Calculated properties

Formula & Symmetry & Functional & Theoretical smallest direct band-gap energy E_g,dir [eV] \\
\hline
Ga(OH)F2 & P1 & HSE06 & 6.20 \\